Calculated properties

Within LDA, trigonal ReSnS2Se2 (P3m1, trigonal) is found to have an average DOS within approximately ±0.2 eV of the Fermi level of 0.524 states/eV per atom, a spin polarization around the Fermi energy of 31.69 % and a largest atomic spin magnetic moment of 0.673 μB.
Within CHGNet 0.3.0 (machine-learned potential), cubic Si3Ge5 (P-43m, cubic) ((001) in-plane biaxial strain of +0.5%) is found to have an atomic volume of 23 Å³ per atom.